DFT results

the first TS on the Al–N cleavage pathway for F⁻ attack on the AlN model cluster Al(NH2)2(NH3)-NHAl(NH2)2(NH3) in aqueous solution (3 further explicit waters, etchant at 1 mol/L, a path on which the metal first binds the new group; at this point: Al-F forms) was studied in ωB97M-V/SMD//B3LYP-D4, where its Al-N Wiberg bond order (bond to the leaving group) equals 0.49, its intrinsic atomic orbital charge on the central Al equals 1.40 e, its intrinsic atomic orbital charge on the leaving N equals -1.02 e and its Al-F Wiberg bond order (forming bond) equals 0.14.